Computed values

amorphous SiO2 with 4.1 OH per nm², band of the rock of CH2 bonded to two C (mixed with the rock of CH2 bonded to C and N; the higher in wavenumber of 2 such; 2 modes per cell) at the reacting site after the step O-H* + SiMe3(NC4H8) → O-SiMe2(NC4H8)* + CH4, 1.5 nm² cell / r²SCAN+rVV10 (remark: such values missed their lab check in r2SCAN+rVV10; one small patch, and a learned potential made the glass; the product may have lower forms) / harmonic vibrational frequency of the band's lowest mode 853 1/cm / highest harmonic frequency in the band 885 1/cm
interstitial O defect in the near-interface region of a SiO2/4H-SiC(1-100) stack, z = 0.1 Å into a-SiO2 (z = 0 at interface 2), nearest bonded atoms 3 Si at q = +2 and 2 Si at q = -2 / HSE06 (remark: one site in one model; includes a wider rearrangement of the stack; the defect moves or rebonds away from this site; its depth differs with its charge; this method missed its lab check) / U_eff (q = +1) 0.36 eV
amorphous InGaZnO_x (In/Ga/Zn molar ratio 1/2/1), Ga atom (bonded to 5 O; 3.70 Å from the defect) at interstitial H (charge -1; as a hydroxyl; nearest metals Zn at 2.2 Å, Ga at 2.2 Å, In at 2.7 Å, Zn at 2.8 Å and Ga at 3.1 Å) / LAK on r²SCAN geometries (remark: such values missed their lab check; a learned potential made the glass; metals trap two of the electrons, and in HSE06 such forms are almost never as stable as charge +1) / ⁷¹Ga NMR quadrupolar coupling parameter C_Q 19.4 MHz
amorphous Hf2Si2O5N2, reaction Hf-O + NH3 → Hf-NH2 + H-O of one molecule with one Hf-O bond, lowest found in a search over such bonds / r²SCAN+rVV10 (remark: barely checked against measurements; a learned potential made the glass; probably about 0.2 eV too low, to judge by coupled cluster on molecules; the search is unsure in glasses with a metal; includes a lasting rearrangement of the glass) / reaction barrier measured from the free molecule and the empty glass -0.35 eV
silicon (Si) (space group Fd-3m), Hf replacing Si at a full screw dislocation, Burgers vector 1/2⟨110⟩, line along ⟨110⟩, core structure: glide set, reconstructed with a double period, one defect per 15.4 Å of line / r²SCAN / distance between Hf and its closest neighboring atom at the core, charge 0 2.54 Å / net atomic charge of Hf at the dislocation core from Löwdin population analysis, charge state 0 0.52 e / core-centre distance of the minimum-energy site, charge 0 1.0 Å / percentage excess in Voronoi volume, in the pristine core, at its preferred site in charge state 0 4.5 %
the reaction Ir(CH2CHCH2)3* → Ir(CH2CHCH2)2* + CH2CHCH2* on Ir(111) precovered with 7.4 O per nm², 1.61 nm² cell / RPBE//rev-vdW-DF2 (remark: it binds differently on the clean surface; the clean surface's value is doubtful) / transition-state energy relative to that on the clean surface, both referenced to the gas phase -0.24 eV
reaction Mo(N(CH3)2)4* → Mo(N(CH3)2)3* + N(CH3)2* on Mo(321) precovered with 3.0 N(CH3)2 per nm², 1.67 nm² of surface per periodic cell / RPBE//rev-vdW-DF2 (remark: the reactant is unbound in this method, so this means little) / ETS − EIS, with the adsorbed reactant as initial state 0.30 eV
gaseous ZnH(OiPr), name: hydrido(isopropoxo)zinc / binary-encounter-Bethe (BEB) theory on G0W0 levels//ωB97X-D3(BJ) (remark: not checked against measurements) / total ionization cross section at an incident electron energy of 70 eV 13.6 Å² / total ionization cross section at an incident electron energy of 100 eV 13.6 Å² / total ionization cross section at an incident electron energy of 200 eV 11.4 Å² / total ionization cross section at an incident electron energy of 500 eV 7.18 Å² / total ionization cross section at an incident electron energy of 1000 eV 4.52 Å²
low-density a-InGaZnO4 model with ρ = 4.75 g·cm⁻³, Ga atom (neighbours O at 1.83, 1.84, 1.89 and 1.92 Å; nearest metal In at 3.09 Å; 4.25 Å from the defect) at an O vacancy with one H 4.1 Å away (charge 0; as H on metal; the missing O was bonded to 1 In and 2 Ga; the metals nearest to the vacant site are In at 1.7 Å, Ga at 2.3 Å, Zn at 2.3 Å, Zn at 3.8 Å and Ga at 3.8 Å) / r²SCAN (remark: a learned potential made the glass; this form is never the stable one in HSE06) / s-channel spin population in the atom's projector augmented-wave sphere 0.003 electrons / p-projected spin density integrated over the atomic PAW sphere 0.003 electrons / atomic d spin population ρd within the PAW radius 0.001 electrons
BH3* → BH2* + H* on Ru(0001) precovered with 23.6 B/nm², 1.02 nm² of surface per periodic cell / RPBE//rev-vdW-DF2 (remark: the surface itself rearranges; the layer rearranges into a lower form than its reference; the layer has a lower arrangement that the search missed; the saddle has no imaginary mode on a rigid slab; counts from the reactant's rearranged layer; the top may be too high, as its layer is in a higher form than the reactant's; the search may have missed a lower arrangement of the layer) / ETS − EIS, with the adsorbed reactant as initial state 0.21 eV
(111)-oriented bixbyite In2O3 with a bare surface, surface In atom (bonded to 5 O, and to O of the adsorbate; 1.1 Å below the adsorbate-free surface's top heavy atom) beside intact adsorbed MoO2Cl2, coverage = 0.56/nm2 / r²SCAN ΔSCF on r²SCAN+rVV10 geometries (remark: its lab check passed, but had no case like this; at best metastable, as a reacted form is lower) / XPS chemical shift of In 3d5/2 from the substrate component 0.53 eV / In 3d5/2 initial-state shift vs. the substrate line 0.47 eV / core-hole screening contribution to the In 3d5/2 BE shift relative to the substrate signal 0.06 eV
RhAl (space group Pm-3m), P migration by the interstitial mechanism / r²SCAN+rVV10 on rescaled r²SCAN geometries (remark: not checked against measurements; the small cell strains the interstitial, raising its energy; the small cell strains the saddle, raising its energy) / migration barrier for 3D diffusion without ZPE correction 0.59 eV / activation energy for three-dimensional migration including r2SCAN zero-point energy 0.57 eV
zinc-blende silicon carbide, vanadium on the silicon site, 3C polytype, charge 0, spin 1/2, about D2d symmetry, nucleus: Si with 4 C at 1.87 to 1.89 Å, 3.1 Å from the atom with the most spin, mean of 8 alike / r²SCAN on HSE06 geometries / Voronoi atomic spin population ρ 0.009 electrons
zinc-blende gallium phosphide (space group F-43m), defect pair of oxygen on the phosphorus site and oxygen on the phosphorus site (O_P–O_P), charge -2, atom: O with 3 Ga at 1.94 to 1.99 Å, part of the defect / HSE06 ΔSCF on r²SCAN geometries (remark: such values missed their lab check; one k-point can split like atoms by about 0.3 eV) / O 1s BE shift referenced to the oxygen-on-phosphorus defect with charge +1 -1.01 eV
the aqueous cleavage of the Sn-O bond of Sn(OH)3-OSn(OH)3 (a cluster model of SnO2) by HF2⁻, no further explicit waters, etchant at 1 mol/L, a path on which the metal first binds the new group / ωB97M-V/SMD//B3LYP-D4 (remark: this method missed its lab check; includes the metal's uptake of water; the metal may hold too few waters; with so few waters the separated reactants lie too high, so the etchant seems too reactive; forms with a further bridge, which can be much lower, were left out) / free-energy change from the separated reactants to the third intermediate at 25 °C (scissile bond intact, incoming non-water group coordinated to the metal) -96.9 kJ/mol / ΔG‡ of TS4 (Sn–O bond scission) measured from the separated reactants at 25 °C -54.3 kJ/mol
ScF3(100) (6-fold coordinated site), reaction Sc* + NH3(g) → Sc(NH3)* at a top Sc atom (originally bonded to 6 F), simulation cell with a 1.62 nm² cross-section parallel to the surface / r²SCAN+rVV10 (remark: not checked against measurements; a state may be metastable) / energy change on ligand uptake -1.33 eV